Calculated properties

Q: What does r2SCAN+rVV10 give for Si(100)-(2×1) with one Cl on each dimer atom and adsorbed F2 (molecular adsorption, coverage 0.85 nm⁻²) (remark: at best metastable, as a reacted form is lower in r2SCAN+rVV10)?
A: The net charge of the adsorbed species by Bader partitioning is -0.06 e and the adsorption-induced vacuum level shift is 0.08 eV.

Task: estimate the r2SCAN on r2SCAN+rVV10 geometries result for a W atom (bonded to 6 F, and to O of the surface) of intact adsorbed WF6 on amorphous HfO2 with 6.7 OH per nm² (coverage 0.84 per nm²) (remark: one small patch, and a learned potential made the glass; partly dissociated, with a bond stretched by over 18%; a bond of the surface opens).
Answer: W Bader charge (ground state) 3.27 e

Task: estimate the transition-state theory on r2SCAN+rVV10 result for the reaction Mo(NtBu)2(NMe2)* + H2 → MoH(NtBu)(NHtBu)(NMe2)* on amorphous Si3N4 with 4.3 NH2 and 4.3 NH per nm², carrying the product of N-H* + Mo(NtBu)2(NMe2)2 → N-Mo(NtBu)2(NMe2)* + HNMe2 (lateral cell area 2.33 nm², under 10 Pa of gas) (remark: not checked against measurements; its edge-sharing tetrahedra may be unusually reactive; one patch of a glass that a learned potential made; the product can fall back, so it assumes a further step that takes 1 s; the slab has a lower form; with estimated vibrations).
Answer: log10(r_net / s⁻¹) per site at 150 °C, competing reactions neglected -14.9, log10(r_net / s⁻¹) per site at 250 °C, competing reactions neglected -14.3, log10(r_net / s⁻¹) per site at 350 °C, competing reactions neglected -13.9 and log10(r_net / s⁻¹) per site at 450 °C, competing reactions neglected -13.6

Task: estimate the harmonic transition-state theory on r2SCAN+rVV10//rev-vdW-DF2 result for the reaction CH2C* → CH2* + C* on Si-terminated C54-TiSi2(111) (remark: the same calculation in rev-vdW-DF2 missed its lab check on barriers).
Answer: log10 of the forward rate constant in s⁻¹ at 200 °C -0.1, log10 of the forward rate constant in s⁻¹ at 300 °C 2.2 and log10 of the forward rate constant in s⁻¹ at 400 °C 3.9

Q: What does LAK + Landauer transport give for Co substituting for Cu at the (211) twin boundary in θ-CuAl2 (1.36 solute atoms per nm²) (remark: the same calculation in r2SCAN missed its lab check on pure metals' clean boundaries; may include another fault beside the boundary; may not be converged)?
A: The change in specific resistance relative to the clean grain boundary is 0.039 fΩ m², the specific resistance is 0.987 fΩ m², the mean electron reflectance is 47.9 % and the area-normalised Landauer conductance, G/A is 0.4856 ×10¹⁵ S/m².

Q: What does CCSD(T)//ωB97X-D3(BJ) give for the gas-phase dissociative ionization e⁻ + SeH(OtBu) → Se(OtBu)⁺ + H + 2 e⁻ (remark: not checked against measurements)?
A: The thermochemical onset at 0 K is 11.19 eV.

Task: estimate the DD-PBE0 on HSE06 geometries result for the germanium-vacancy pair (Ge_Ga–V_Ga) in wurtzite GaN (space group P63mc) (charge -1, spin 1/2, about Cs symmetry, nucleus: Ga with 4 N at 1.95 to 1.96 Å, 2.94 Å from the atom with the most spin) (remark: the isotropic part lacks core polarization).
Answer: ⁶⁹Ga isotropic hyperfine coupling -6.36 MHz and b(⁶⁹Ga) (axial hf term, A∥ = a + 2b) 0.31 MHz

Task: estimate the HSE06-D3(BJ)//r2SCAN+rVV10 result for the reaction [C6H6N]* + WCl5 → Cl* + [C6H6N]WCl4 at a full inhibitor layer of aniline (bound by aniline + OH* → C6H6N* + H2O; 4.5 per nm²) on a-Al2O3 (7.2 OH/nm²) (surface cell area 1.11 nm²) (remark: not checked against measurements; one patch of a glass that a learned potential made; the slab has a lower form).
Answer: ΔE_r for forming the adsorbed products from the non-interacting reactants -1.01 eV and reaction energy including product desorption, relative to the separated reactants -0.78 eV